Relaxed structures from a DFT study of an ordered monolayer of the phosphonic acid C4H11O3P (R-PO(OH)2 → RPO3H* + H*, R = butyl, H* on a surface anion) on bare β-Ga2O3(010)

They can include metastable forms, forms that only their symmetry keeps from distorting, and reference structures, such as a clean host or a free molecule. Many lattices were held, and may come from another functional. Learned potentials proposed many of the starting structures, and made any amorphous part.

A slab (12 C, 24 Ga, 33 H, 45 O and 3 P atoms), relaxed in rev-vdW-DF2 with the first 20 atoms held:
117
Lattice="2.8843 11.8541 0 -5.7975 0 0 0 0 36" pbc="T T F"
O -4.342 0.069 1.014
O -4.298 3.641 1.036
O -1.664 3.983 1
O -1.263 7.878 1
O 1.372 8.219 1.035
O 1.416 11.791 1.014
Ga -4.383 1.8 1.404
Ga -0.049 4.481 1.366
Ga -2.877 7.38 1.366
Ga 1.456 10.06 1.404
Ga -1.458 0.983 2.488
Ga -2.792 4.064 2.47
Ga -0.135 7.796 2.471
Ga -1.469 10.877 2.488
O 0.099 5.854 2.574
O -3.025 6.006 2.574
O 0.068 2.008 2.723
O -2.979 2.07 2.684
O 0.053 9.79 2.684
O -2.995 9.852 2.723
O -4.226 3.878 4.145
O -1.633 4.061 4.098
O -1.29 7.801 4.109
O -1.485 0.036 4.155
Ga -0.001 4.902 4.191
Ga -2.924 6.962 4.197
O 1.3 7.985 4.152
O -1.441 11.818 4.155
Ga -4.461 1.886 4.262
Ga 1.54 9.968 4.269
Ga -2.812 4.05 5.634
Ga -1.445 1.042 5.719
O -3.032 2.046 5.699
O 0.057 5.891 5.726
O -2.972 5.976 5.738
Ga -0.119 7.814 5.661
O 0.106 9.811 5.719
Ga -1.483 10.816 5.722
O 0.154 1.965 5.781
O -3.077 9.886 5.793
O -4.184 3.913 7.226
O -1.595 3.974 7.159
Ga 0.01 4.833 7.246
O -1.292 7.844 7.219
O -1.451 0.069 7.327
Ga -4.395 1.868 7.303
Ga -2.92 7.038 7.266
O 1.274 7.955 7.251
Ga 1.462 9.985 7.323
O -1.445 11.791 7.323
O -3.05 2.094 8.686
O 0.023 2.192 8.686
Ga -2.773 3.991 8.65
Ga -0.087 7.821 8.738
O -2.959 9.703 8.701
O 0.135 9.763 8.744
O -0.086 5.854 8.793
O -2.983 5.958 8.796
Ga -1.509 1.135 8.861
Ga -1.401 10.738 8.875
H 0.412 2.615 9.5
H 0.375 5.392 9.55
H -2.402 6.345 9.498
H -3.313 9.484 9.605
O -1.386 7.932 10.304
O -4.663 4.034 10.434
O -1.788 11.724 10.406
O -1.395 0.392 10.532
O -2.14 4.022 10.482
O 1.007 7.561 10.583
P 2.694 11.523 11.233
P -3.434 4.3 11.308
H -3.909 6.498 11.278
P -0.261 8.011 11.377
O 2.344 10.062 11.462
H 0.953 9.778 11.734
O -3.426 5.785 11.846
O -0.036 9.449 11.95
H -0.925 5.975 12.399
H 0.167 1.613 12.5
H -3.39 2.264 12.516
C 0.046 0.554 12.78
C -3.345 3.325 12.817
C -0.613 6.959 12.788
H -2.591 7.775 13.15
H -4.803 0.208 13.226
H -2.082 0.329 13.174
H -2.335 3.492 13.236
H 0.346 6.823 13.321
H 0.37 3.528 13.404
C -1.137 0.36 13.749
C -1.673 7.558 13.722
C -4.424 3.69 13.843
H 2.049 10.082 13.965
H -4.364 4.77 14.06
H -1.31 8.525 14.11
H -1.211 1.243 14.409
H -2.301 5.64 14.485
C 1.857 10.954 14.612
H -0.275 10.565 14.774
C -1.999 6.623 14.888
H -4.357 1.825 14.951
C -4.298 2.91 15.153
H 1.766 7.345 15.214
H -3.062 11.05 15.279
C 0.593 10.719 15.438
H -1.083 6.446 15.484
H -3.293 3.087 15.581
H -0.583 3.144 15.763
C -3.103 7.177 15.787
H 0.686 9.829 16.08
H 0.371 11.582 16.089
C 0.43 3.312 16.167
H -2.81 8.146 16.224
H 0.508 4.383 16.42
H -3.337 6.491 16.617
H 0.517 2.737 17.101

A slab (12 C, 24 Ga, 33 H, 45 O and 3 P atoms), relaxed in rev-vdW-DF2 with the first 20 atoms held:
117
Lattice="2.8843 11.8541 0 -5.7975 0 0 0 0 36" pbc="T T F"
O -4.342 0.069 1.014
O -4.298 3.641 1.036
O -1.664 3.983 1
O -1.263 7.878 1
O 1.372 8.219 1.035
O 1.416 11.791 1.014
Ga -4.383 1.8 1.404
Ga -0.049 4.481 1.366
Ga -2.877 7.38 1.366
Ga 1.456 10.06 1.404
Ga -1.458 0.983 2.488
Ga -2.792 4.064 2.47
Ga -0.135 7.796 2.471
Ga -1.469 10.877 2.488
O 0.099 5.854 2.574
O -3.025 6.006 2.574
O 0.068 2.008 2.723
O -2.979 2.07 2.684
O 0.053 9.79 2.684
O -2.995 9.852 2.723
O -1.494 0.038 4.143
O -1.639 4.063 4.13
O -1.3 7.787 4.102
O 1.293 7.973 4.138
O -1.44 11.843 4.144
O -4.227 3.88 4.163
Ga -0.003 4.898 4.202
Ga -2.933 6.95 4.19
Ga -4.47 1.913 4.28
Ga 1.531 9.964 4.25
Ga -0.132 7.81 5.646
Ga -1.442 1.053 5.693
O -3.022 2.077 5.739
Ga -2.789 4.044 5.711
O -3.007 5.948 5.722
O 0.036 5.891 5.747
O 0.091 9.795 5.68
Ga -1.484 10.818 5.689
O 0.149 1.98 5.811
O -3.076 9.891 5.753
O -1.517 0.028 7.247
Ga -2.986 7 7.238
O -1.4 7.885 7.157
O 1.239 7.973 7.226
O -4.227 3.879 7.328
O -1.615 4.055 7.298
Ga 0.013 4.878 7.301
Ga 1.451 9.963 7.264
O -1.388 11.817 7.265
Ga -4.374 1.898 7.352
Ga -0.32 7.936 8.708
O 0.082 9.752 8.691
O -3.003 9.896 8.681
Ga -1.514 1.017 8.815
O 0.187 1.687 8.836
O -2.966 2.119 8.791
O -2.998 5.968 8.807
O 0.105 6.088 8.798
Ga -1.424 10.823 8.823
Ga -2.757 3.999 8.902
H -3.934 6.049 9.144
H -0.412 5.537 9.502
H -3.352 9.375 9.475
H 0.441 1.86 9.829
O -0.956 4.245 10.11
O -1.565 0.011 10.377
O -4.157 4.325 10.382
O -1.333 7.931 10.361
O 1.923 8.295 10.549
O -1.218 11.463 10.558
P 0.278 3.809 11.018
H -3.301 5.591 11.167
P -2.598 7.754 11.227
O 0.311 2.32 11.278
P 0.149 11.473 11.295
H 0.972 9.395 11.351
O -2.79 6.263 11.717
O 0.492 10.078 11.937
H -3.086 1.747 12.172
H -0.014 5.816 12.281
H -2.379 9.699 12.527
C 0.141 4.756 12.555
C -2.897 0.769 12.651
C -2.353 8.625 12.784
H -1.938 4.297 12.961
H -4.976 0.388 13.069
H -1.91 0.822 13.146
H 1.124 4.695 13.058
H -1.338 8.417 13.16
H 1.38 8.182 13.325
C -0.97 4.274 13.491
C -4.027 0.439 13.632
H -0.785 3.222 13.773
C -3.436 8.281 13.821
H -0.969 11.303 14.092
H -4.286 2.488 14.244
H -3.219 7.292 14.262
H -1.171 6.201 14.439
H 2.056 10.317 14.453
C -4.145 1.503 14.726
C -1.055 5.145 14.747
C 2.243 9.334 14.922
H -0.459 1.178 15.167
H -3.172 4.818 15.154
H -3.191 1.565 15.282
H -0.094 5.092 15.294
H 0.149 8.96 15.387
H -2.592 9.422 15.459
C -5.291 1.23 15.698
C -2.202 4.751 15.676
C 1.12 9.014 15.908
H -2.088 3.714 16.031
H -5.15 0.27 16.221
H 1.286 8.04 16.4
H 0.427 2.021 16.461
H -2.251 5.406 16.56
H 1.038 9.779 16.695

A slab (12 C, 24 Ga, 33 H, 45 O and 3 P atoms), relaxed in rev-vdW-DF2 with the first 20 atoms held:
117
Lattice="2.8843 11.8541 0 -5.7975 0 0 0 0 36" pbc="T T F"
O -4.342 0.069 1.014
O -4.298 3.641 1.036
O -1.664 3.983 1
O -1.263 7.878 1
O 1.372 8.219 1.035
O 1.416 11.791 1.014
Ga -4.383 1.8 1.404
Ga -0.049 4.481 1.366
Ga -2.877 7.38 1.366
Ga 1.456 10.06 1.404
Ga -1.458 0.983 2.488
Ga -2.792 4.064 2.47
Ga -0.135 7.796 2.471
Ga -1.469 10.877 2.488
O 0.099 5.854 2.574
O -3.025 6.006 2.574
O 0.068 2.008 2.723
O -2.979 2.07 2.684
O 0.053 9.79 2.684
O -2.995 9.852 2.723
O -1.634 4.055 4.105
O -1.292 7.798 4.101
O 1.3 7.984 4.146
O -1.487 0.044 4.156
O -4.226 3.874 4.152
Ga -0.002 4.899 4.195
Ga -2.926 6.959 4.19
O -1.443 11.823 4.156
Ga -4.468 1.89 4.27
Ga 1.535 9.976 4.262
Ga -0.115 7.81 5.64
Ga -1.446 1.044 5.725
O -3.036 2.045 5.72
Ga -2.806 4.042 5.653
O 0.051 5.881 5.738
O -2.977 5.965 5.722
O 0.102 9.818 5.702
Ga -1.484 10.823 5.725
O 0.15 1.969 5.794
O -3.084 9.904 5.783
O -1.618 3.995 7.202
Ga -2.931 7.029 7.239
O -1.322 7.877 7.172
O 1.262 7.95 7.215
O -1.494 0.075 7.332
Ga -4.396 1.876 7.329
O -4.19 3.895 7.251
Ga 0.005 4.817 7.262
Ga 1.456 9.997 7.304
O -1.479 11.797 7.337
O 0.022 2.162 8.708
Ga -2.805 4.027 8.719
Ga -0.124 7.855 8.664
O -2.964 9.692 8.678
O 0.108 9.764 8.691
O -3.072 2.1 8.769
O 0.057 5.885 8.793
O -2.862 5.978 8.767
Ga -1.531 1.119 8.888
Ga -1.428 10.725 8.869
H -0.509 5.496 9.506
H -3.343 6.417 9.521
H -3.348 9.224 9.472
H 0.384 2.347 9.622
O -1.591 3.966 10.298
O 1.663 7.871 10.275
O -1.141 0.146 10.435
O -0.825 7.775 10.488
O -1.546 11.435 10.565
O -3.963 4.447 10.725
P -5.61 0.366 11.24
P 0.517 7.677 11.282
O -5.255 1.836 11.39
P -2.675 3.946 11.424
H 1.062 5.516 11.458
H -3.867 2.162 11.751
O -2.905 2.509 12.007
O 0.647 6.293 12.018
H 0.372 9.867 12.028
H -1.812 5.924 12.362
C 0.469 8.912 12.576
H -2.952 10.37 12.719
C -2.145 4.968 12.799
C -2.932 11.463 12.857
H -0.487 3.551 13.04
H -1.559 8.298 13.081
H 1.447 8.91 13.087
H 0.728 11.691 13.125
H -3.041 5.176 13.412
H -1.993 11.7 13.393
C -1.034 4.301 13.642
C -0.674 8.725 13.59
C -1.226 0.104 13.656
H -1.219 1.204 13.69
H -0.287 5.067 13.901
H -0.985 9.719 13.952
H 0.14 6.916 14.458
H -2.273 2.863 14.681
C -0.302 7.866 14.8
C -1.548 3.658 14.929
H 1.745 10.283 15.028
H -2.295 7.052 15.146
C 1.645 11.384 15.076
H 0.196 2.37 15.199
H 0.486 8.383 15.378
H -0.519 11.363 15.363
H -2.106 4.412 15.516
H 2.539 11.744 15.619
C -1.509 7.595 15.698
C -0.398 3.102 15.772
C 0.385 11.748 15.863
H -2.614 0.985 15.954
H 0.288 3.911 16.075
H -1.951 8.538 16.062
H -1.236 6.991 16.577
H -0.758 2.607 16.687
H 0.407 11.325 16.879

A slab (8 C, 24 Ga, 22 H, 42 O and 2 P atoms), relaxed in rev-vdW-DF2 with the first 20 atoms held:
98
Lattice="2.8843 11.8541 0 -5.7975 0 0 0 0 36" pbc="T T F"
O -4.342 0.069 1.014
O -4.298 3.641 1.036
O -1.664 3.983 1
O -1.263 7.878 1
O 1.372 8.219 1.035
O 1.416 11.791 1.014
Ga -4.383 1.8 1.404
Ga -0.049 4.481 1.366
Ga -2.877 7.38 1.366
Ga 1.456 10.06 1.404
Ga -1.458 0.983 2.488
Ga -2.792 4.064 2.47
Ga -0.135 7.796 2.471
Ga -1.469 10.877 2.488
O 0.099 5.854 2.574
O -3.025 6.006 2.574
O 0.068 2.008 2.723
O -2.979 2.07 2.684
O 0.053 9.79 2.684
O -2.995 9.852 2.723
O -1.627 4.069 4.097
O -1.295 7.81 4.111
O 1.301 7.989 4.14
O -1.444 11.824 4.133
O -1.49 0.041 4.187
O -4.229 3.876 4.154
Ga 0.003 4.909 4.204
Ga -2.927 6.963 4.188
Ga 1.529 9.974 4.246
Ga -4.481 1.892 4.269
Ga -2.794 4.033 5.639
O -3.038 2.054 5.705
O 0.081 5.923 5.734
O -2.964 5.958 5.717
Ga -0.119 7.822 5.664
O 0.1 9.805 5.685
Ga -1.491 10.797 5.666
Ga -1.474 1.01 5.806
O 0.12 1.943 5.783
O -3.088 9.892 5.797
O -4.249 3.885 7.242
O -1.561 4.051 7.164
Ga -2.893 7.006 7.24
O -1.291 7.875 7.231
O 1.331 7.989 7.234
O -1.417 11.787 7.219
Ga -4.44 1.874 7.289
Ga 0.035 4.936 7.3
Ga 1.413 9.996 7.251
O -1.507 0.039 7.437
O -3.027 2.175 8.613
Ga -2.738 3.997 8.655
O -3.041 5.874 8.725
O 0.171 9.751 8.672
O 0.158 1.59 8.816
Ga -0.065 7.895 8.809
Ga -1.221 10.932 8.829
O 0.016 5.966 8.886
Ga -1.654 1.054 9.142
O -2.823 9.997 9.215
H -0.59 5.505 9.544
H -3.489 6.342 9.478
H 0.508 2.19 9.571
O 1.727 7.913 10.049
O -3.17 0.029 10.132
O -1.559 4.224 10.154
O -1.495 8.015 10.163
P -2.827 8.786 10.28
H -3.605 0.826 10.509
O 0.702 3.215 10.756
O -1.437 1.809 10.969
P -0.782 3.218 11.103
H 1.541 11.112 11.505
C -2.867 9.504 11.931
H -0.786 5.913 12.046
H -1.961 10.132 12.028
H 0.782 9.649 12.128
C 1.665 10.303 12.241
H -2.744 8.656 12.63
C -1.06 3.88 12.759
H 0.661 5.192 12.759
H -2.152 3.912 12.921
C -0.434 5.278 12.879
H -2.612 0.658 13.189
H -0.368 7.989 13.423
H -0.628 3.18 13.494
C 1.686 10.92 13.64
H 2.566 11.586 13.724
H -0.475 11.059 13.905
C 0.413 11.714 13.936
C -0.753 5.988 14.196
H 1.025 7.25 14.24
H -1.849 6.108 14.288
C -0.073 7.355 14.276
H 1.823 10.125 14.397
H -2.437 0.324 14.934
H -0.439 5.359 15.048
H -0.329 7.891 15.204

A slab (8 C, 24 Ga, 22 H, 42 O and 2 P atoms), relaxed in rev-vdW-DF2 with the first 20 atoms held:
98
Lattice="2.8843 11.8541 0 -5.7975 0 0 0 0 36" pbc="T T F"
O -4.342 0.069 1.014
O -4.298 3.641 1.036
O -1.664 3.983 1
O -1.263 7.878 1
O 1.372 8.219 1.035
O 1.416 11.791 1.014
Ga -4.383 1.8 1.404
Ga -0.049 4.481 1.366
Ga -2.877 7.38 1.366
Ga 1.456 10.06 1.404
Ga -1.458 0.983 2.488
Ga -2.792 4.064 2.47
Ga -0.135 7.796 2.471
Ga -1.469 10.877 2.488
O 0.099 5.854 2.574
O -3.025 6.006 2.574
O 0.068 2.008 2.723
O -2.979 2.07 2.684
O 0.053 9.79 2.684
O -2.995 9.852 2.723
O -1.624 4.068 4.095
O -1.293 7.807 4.113
O 1.301 7.985 4.137
O -1.445 11.829 4.13
O -1.491 0.042 4.186
O -4.229 3.876 4.155
Ga 0.004 4.912 4.207
Ga -2.926 6.962 4.188
Ga 1.53 9.973 4.249
Ga -4.487 1.895 4.271
Ga -2.788 4.031 5.636
O -3.042 2.062 5.706
O -2.974 5.949 5.712
O 0.073 5.918 5.742
Ga -0.118 7.822 5.669
O 0.104 9.802 5.681
Ga -1.484 10.793 5.658
Ga -1.478 1.011 5.805
O 0.113 1.952 5.786
O -3.082 9.891 5.791
O -1.573 4.05 7.175
Ga -2.913 6.996 7.234
O -1.31 7.865 7.228
O 1.316 7.983 7.219
O -1.402 11.802 7.196
Ga -4.443 1.878 7.292
O -4.268 3.882 7.27
Ga 0.02 4.941 7.315
Ga 1.436 9.993 7.259
O -1.508 0.04 7.43
O -3.023 2.162 8.618
O 0.153 9.752 8.644
Ga -2.752 3.991 8.666
O -3.05 5.873 8.727
O 0.186 1.527 8.846
Ga -0.103 7.906 8.805
Ga -1.218 10.957 8.807
O -0.012 5.979 8.899
Ga -1.646 1.042 9.14
O -2.841 9.992 9.08
H -3.512 6.348 9.468
H 0.52 2.142 9.596
H -0.613 5.514 9.56
O 1.703 7.922 9.991
O -0.238 11.829 10.144
O -1.576 4.231 10.171
O -1.532 8.097 10.192
P -2.883 8.84 10.213
H -3.525 0.762 10.576
O 0.686 3.207 10.756
O -1.454 1.806 10.962
P -0.797 3.214 11.106
H 1.83 10.386 11.591
C -3.108 9.713 11.768
H -2.22 10.345 11.951
H -2.885 4.906 12.381
H 1.62 8.066 12.668
C -1.048 3.83 12.782
H -0.382 4.709 12.858
C -3.378 8.773 12.951
H -3.136 3.33 13.13
C -2.483 4.221 13.149
H -2.475 8.169 13.151
H 0.66 11.017 13.316
H -0.648 3.069 13.474
H -0.143 9.507 13.812
C 0.646 10.229 14.086
H 1.426 6.031 14.177
C 1.999 9.525 14.22
C -2.542 4.897 14.521
H -1.873 5.78 14.51
H -3.016 10.259 14.487
C -3.952 5.33 14.919
H -4.632 4.466 14.979
H 0.352 10.704 15.035
H 1.953 8.806 15.055
H -2.131 4.214 15.287
H -3.96 5.833 15.898

A slab (8 C, 24 Ga, 22 H, 42 O and 2 P atoms), relaxed in rev-vdW-DF2 with the first 20 atoms held:
98
Lattice="2.8843 11.8541 0 -5.7975 0 0 0 0 36" pbc="T T F"
O -4.342 0.069 1.014
O -4.298 3.641 1.036
O -1.664 3.983 1
O -1.263 7.878 1
O 1.372 8.219 1.035
O 1.416 11.791 1.014
Ga -4.383 1.8 1.404
Ga -0.049 4.481 1.366
Ga -2.877 7.38 1.366
Ga 1.456 10.06 1.404
Ga -1.458 0.983 2.488
Ga -2.792 4.064 2.47
Ga -0.135 7.796 2.471
Ga -1.469 10.877 2.488
O 0.099 5.854 2.574
O -3.025 6.006 2.574
O 0.068 2.008 2.723
O -2.979 2.07 2.684
O 0.053 9.79 2.684
O -2.995 9.852 2.723
O -1.497 0.033 4.142
O -1.64 4.072 4.134
O -1.328 7.804 4.072
O 1.285 7.979 4.125
O -1.428 11.837 4.148
O -4.231 3.883 4.163
Ga -0.003 4.908 4.234
Ga -2.947 6.943 4.193
Ga -4.465 1.911 4.263
Ga 1.544 9.97 4.253
Ga -0.148 7.814 5.569
Ga -1.445 1.035 5.7
O -3.019 2.072 5.728
Ga -2.799 4.05 5.708
O -3.027 5.952 5.723
O 0.11 9.787 5.702
Ga -1.454 10.829 5.708
O 0.151 1.947 5.78
O 0.019 5.915 5.781
O -3.054 9.916 5.758
O -1.441 7.902 7.107
O 1.329 8.008 7.17
O -1.506 0.018 7.27
Ga -4.392 1.886 7.305
O -4.263 3.913 7.294
O -1.649 4.144 7.306
Ga -2.962 6.898 7.303
Ga 1.534 9.973 7.284
O -1.387 11.782 7.31
Ga -0.013 4.956 7.433
Ga -0.141 7.854 8.439
O 0.127 1.827 8.739
O -3.011 2.124 8.685
Ga -1.532 1.08 8.817
Ga -2.846 4.011 8.847
O 0.065 9.641 8.787
O -3.177 5.959 8.915
O 0.07 6.129 8.918
O -3.022 9.908 8.877
Ga -1.371 10.831 8.91
H -4.183 6.041 9.134
H 0.469 2.494 9.451
H 2.199 10.309 9.589
O 0.907 3.731 10.195
O 1.312 11.743 10.241
O -1.655 4.073 10.306
O -1.213 11.661 10.548
P -0.333 3.929 11.089
P 0.152 11.835 11.33
H 0.44 6.122 11.549
H 0.05 9.486 11.654
O -0.486 2.679 12.035
H -3.293 10.125 12.013
O -2.654 1.242 12.132
H -1.378 2.169 12.063
C -0.091 5.369 12.158
C 0.36 10.326 12.303
H -1.092 5.774 12.383
H -3.757 3.591 12.61
H -3.135 5.242 12.631
H 1.514 7.934 12.821
C 1.774 10.076 12.84
H -1.823 8.3 13.133
H -0.371 10.382 13.127
C -3.713 4.507 13.223
C 0.675 5.052 13.451
C 1.87 8.709 13.526
H 2.057 10.879 13.543
H 0.098 4.319 14.038
C -2.516 8.358 13.989
H 0.723 5.973 14.06
H -2.011 3.742 14.354
H 1.173 8.682 14.384
C -3 4.187 14.534
H -2.491 7.384 14.503
H -2.123 9.116 14.687
H -3.584 3.46 15.121
H -2.864 5.087 15.159

A slab (24 Ga and 36 O atoms), relaxed in rev-vdW-DF2 with the first 20 atoms held:
60
Lattice="2.8843 11.8541 0 -5.7975 0 0 0 0 36" pbc="T T F"
O -4.342 0.069 1.014
O -4.298 3.641 1.036
O -1.664 3.983 1
O -1.263 7.878 1
O 1.372 8.219 1.035
O 1.416 11.791 1.014
Ga -4.383 1.8 1.404
Ga -0.049 4.481 1.366
Ga -2.877 7.38 1.366
Ga 1.456 10.06 1.404
Ga -1.458 0.983 2.488
Ga -2.792 4.064 2.47
Ga -0.135 7.796 2.471
Ga -1.469 10.877 2.488
O 0.099 5.854 2.574
O -3.025 6.006 2.574
O 0.068 2.008 2.723
O -2.979 2.07 2.684
O 0.053 9.79 2.684
O -2.995 9.852 2.723
O -1.622 4.037 4.073
O -1.347 7.833 4.054
O 1.281 8.014 4.135
O -1.498 0.047 4.175
O -4.252 3.85 4.158
Ga -0.008 4.908 4.217
Ga -2.963 6.954 4.199
Ga 1.546 10.001 4.218
O -1.425 11.811 4.174
Ga -4.493 1.869 4.307
Ga -2.807 4.005 5.592
Ga -0.182 7.828 5.551
O -3.057 2.024 5.749
O -2.945 5.938 5.705
O 0.048 5.949 5.725
O 0.091 9.824 5.707
Ga -1.509 0.992 5.808
O -3.036 9.965 5.754
Ga -1.463 10.922 5.81
O 0.15 1.784 5.861
O -4.28 3.921 7.127
O -1.551 4.012 7.081
O -1.346 7.966 7.143
O 1.445 7.956 7.123
Ga 1.472 9.898 7.127
Ga -2.833 6.857 7.331
Ga -0.009 4.977 7.367
O 1.274 11.805 7.437
Ga -4.556 1.958 7.497
O -1.486 11.77 7.524
Ga 0.02 7.731 8.449
Ga -2.858 4.173 8.46
O -3.003 2.377 8.793
O 0.396 9.535 8.777
Ga -0.257 11.272 8.826
O 0.08 2.228 8.917
O -2.9 5.917 8.883
O 0.023 6.001 8.884
Ga -1.441 1.406 9.187
O -2.266 0.149 10.208

A slab (4 C, 24 Ga, 11 H, 39 O and 1 P atoms), relaxed in rev-vdW-DF2 with the first 20 atoms held:
79
Lattice="2.8843 11.8541 0 -5.7975 0 0 0 0 36" pbc="T T F"
O -4.342 0.069 1.014
O -4.298 3.641 1.036
O -1.664 3.983 1
O -1.263 7.878 1
O 1.372 8.219 1.035
O 1.416 11.791 1.014
Ga -4.383 1.8 1.404
Ga -0.049 4.481 1.366
Ga -2.877 7.38 1.366
Ga 1.456 10.06 1.404
Ga -1.458 0.983 2.488
Ga -2.792 4.064 2.47
Ga -0.135 7.796 2.471
Ga -1.469 10.877 2.488
O 0.099 5.854 2.574
O -3.025 6.006 2.574
O 0.068 2.008 2.723
O -2.979 2.07 2.684
O 0.053 9.79 2.684
O -2.995 9.852 2.723
O -4.221 3.861 4.146
O -1.607 4.042 4.076
O -1.316 7.819 4.076
O 1.302 7.998 4.147
O -1.501 0.039 4.156
Ga 0.014 4.907 4.212
Ga -2.934 6.95 4.214
O -1.431 11.824 4.153
Ga -4.474 1.883 4.26
Ga 1.549 9.978 4.271
Ga -2.775 4.036 5.595
Ga -0.141 7.828 5.594
Ga -1.461 0.993 5.748
O -3.032 2.037 5.74
O -2.972 5.94 5.738
O 0.044 5.919 5.731
O 0.109 9.828 5.739
Ga -1.465 10.853 5.737
O 0.148 1.887 5.79
O -3.086 9.987 5.808
O -1.522 3.943 7.124
O -1.401 7.906 7.1
O -4.263 3.899 7.163
O 1.312 7.966 7.164
Ga -4.418 1.914 7.298
Ga 1.495 9.951 7.35
O -1.508 0.058 7.401
Ga -0.003 4.988 7.371
Ga -2.937 6.902 7.371
O -1.395 11.815 7.369
Ga -2.839 4.139 8.474
Ga -0.117 7.747 8.481
O 0.102 2.139 8.811
O -3.017 2.291 8.829
O -2.973 9.639 8.754
O 0.072 9.597 8.834
Ga -1.535 1.192 8.893
O -2.934 5.882 8.892
O -0.013 5.998 8.898
Ga -1.419 10.691 8.871
H -5.145 1.803 9.562
H -3.335 9.603 9.715
O -1.832 11.811 10.307
O -1.432 0.362 10.526
H -4.408 4.115 11.151
P 2.676 11.47 11.195
O -3.346 9.989 11.304
H -3.647 1.703 11.486
H -2.744 4.02 11.795
H -0.33 2.411 11.88
C -3.801 3.796 12.017
C -4.001 2.313 12.331
C 0.335 1.971 12.648
C 0.05 0.46 12.769
H -4.096 4.438 12.862
H -3.374 2.023 13.195
H -0.874 0.274 13.342
H -2.046 11.791 13.293
H 0.048 2.46 13.595

A slab (4 C, 24 Ga, 11 H, 39 O and 1 P atoms), relaxed in rev-vdW-DF2 with the first 20 atoms held:
79
Lattice="2.8843 11.8541 0 -5.7975 0 0 0 0 36" pbc="T T F"
O -4.342 0.069 1.014
O -4.298 3.641 1.036
O -1.664 3.983 1
O -1.263 7.878 1
O 1.372 8.219 1.035
O 1.416 11.791 1.014
Ga -4.383 1.8 1.404
Ga -0.049 4.481 1.366
Ga -2.877 7.38 1.366
Ga 1.456 10.06 1.404
Ga -1.458 0.983 2.488
Ga -2.792 4.064 2.47
Ga -0.135 7.796 2.471
Ga -1.469 10.877 2.488
O 0.099 5.854 2.574
O -3.025 6.006 2.574
O 0.068 2.008 2.723
O -2.979 2.07 2.684
O 0.053 9.79 2.684
O -2.995 9.852 2.723
O -4.221 3.861 4.146
O -1.606 4.042 4.076
O -1.317 7.817 4.075
O 1.302 7.999 4.149
O -1.503 0.038 4.153
Ga 0.015 4.908 4.212
Ga -2.935 6.949 4.215
O -1.43 11.823 4.156
Ga -4.475 1.882 4.259
Ga 1.55 9.978 4.271
Ga -2.774 4.035 5.593
Ga -0.143 7.831 5.593
Ga -1.463 0.996 5.741
O -3.034 2.039 5.741
O -2.973 5.939 5.739
O 0.044 5.921 5.73
O 0.107 9.827 5.739
Ga -1.465 10.855 5.744
O 0.145 1.89 5.789
O -3.086 9.988 5.808
O -1.522 3.941 7.124
O -1.403 7.904 7.099
O -4.269 3.897 7.167
O 1.313 7.969 7.168
Ga -4.427 1.916 7.3
Ga 1.496 9.954 7.349
O -1.513 0.058 7.386
Ga -0.005 4.991 7.37
Ga -2.939 6.901 7.372
O -1.398 11.818 7.377
Ga -2.838 4.138 8.472
Ga -0.12 7.752 8.481
O 0.095 2.125 8.819
O -3.021 2.295 8.841
O -2.966 9.645 8.75
O 0.071 9.6 8.836
Ga -1.546 1.187 8.88
O -2.933 5.88 8.893
O -0.013 6.003 8.896
Ga -1.414 10.704 8.891
H -5.155 1.763 9.562
H -3.327 9.585 9.705
O -1.846 11.826 10.324
O -1.47 0.259 10.461
H -0.36 4.31 11.039
P 2.651 11.448 11.185
O -3.313 9.963 11.322
H -1.771 2.29 11.676
H -4.935 2.217 11.75
H -1.84 4.796 11.893
C -0.893 4.244 12.003
C -1.13 2.792 12.418
C 0.176 2.006 12.593
C -0.007 0.482 12.741
H -0.282 4.783 12.746
H -4.924 0.017 13.214
H -0.877 0.244 13.377
H -1.694 2.757 13.369
H -5.097 2.383 13.488

A slab (4 C, 24 Ga, 11 H, 39 O and 1 P atoms), relaxed in rev-vdW-DF2 with the first 20 atoms held:
79
Lattice="2.8843 11.8541 0 -5.7975 0 0 0 0 36" pbc="T T F"
O -4.342 0.069 1.014
O -4.298 3.641 1.036
O -1.664 3.983 1
O -1.263 7.878 1
O 1.372 8.219 1.035
O 1.416 11.791 1.014
Ga -4.383 1.8 1.404
Ga -0.049 4.481 1.366
Ga -2.877 7.38 1.366
Ga 1.456 10.06 1.404
Ga -1.458 0.983 2.488
Ga -2.792 4.064 2.47
Ga -0.135 7.796 2.471
Ga -1.469 10.877 2.488
O 0.099 5.854 2.574
O -3.025 6.006 2.574
O 0.068 2.008 2.723
O -2.979 2.07 2.684
O 0.053 9.79 2.684
O -2.995 9.852 2.723
O -4.221 3.858 4.147
O -1.607 4.04 4.074
O -1.316 7.82 4.075
O 1.302 8 4.146
O -1.429 11.824 4.15
O -1.502 0.043 4.162
Ga 0.015 4.905 4.21
Ga -2.934 6.951 4.214
Ga -4.476 1.881 4.261
Ga 1.546 9.982 4.268
Ga -2.773 4.033 5.592
Ga -0.138 7.827 5.591
O -3.031 2.033 5.745
O -2.971 5.938 5.736
O 0.045 5.917 5.728
O 0.108 9.831 5.739
Ga -1.466 10.854 5.733
Ga -1.461 0.989 5.765
O 0.149 1.882 5.794
O -3.091 9.996 5.804
O -1.518 3.94 7.119
O -1.4 7.905 7.094
O -4.261 3.895 7.162
O 1.31 7.963 7.153
Ga -4.416 1.911 7.3
Ga 1.491 9.952 7.345
O -1.507 0.063 7.432
Ga 0 4.986 7.368
Ga -2.937 6.904 7.367
O -1.392 11.814 7.364
Ga -2.833 4.139 8.467
Ga -0.115 7.745 8.476
O -2.975 9.624 8.731
O 0.109 2.135 8.813
O -3.013 2.297 8.845
O 0.072 9.594 8.829
Ga -1.532 1.196 8.934
O -2.931 5.882 8.886
O -0.011 5.998 8.893
Ga -1.426 10.676 8.854
H -5.133 1.831 9.572
H -3.349 9.605 9.699
O -1.829 11.766 10.314
O -1.384 0.465 10.624
O 2.352 9.967 11.212
P 2.677 11.436 11.199
H -5.242 1.267 12.689
C -5.582 0.225 12.825
H -0.783 11.06 12.755
H -0.7 0.254 13.439
C -1.604 11.219 13.478
H -2.018 10.221 13.699
H -3.462 0.966 14.502
H 0.815 10.677 14.704
C -1.031 11.843 14.751
C 0.01 10.938 15.411
H -4.732 0.201 15.464
H -0.445 9.993 15.746
H 0.471 11.42 16.287
